DFT results

Formula  Space group  Functional  Remark  Formation enthalpy [eV/atom]
BaVO₂H  P4/mmm  RPA@r²SCAN  -  -2.11
ordered Mg₀.₅Cd₀.₅O  Pmmn  PBEsol  -  -1.86
K₄H₃F  I4/mmm  WC  doubtful: it includes the strain energy of another functional's geometry  -0.83
ullmannite-type IrSbSe  -  PBEsol  -  -0.48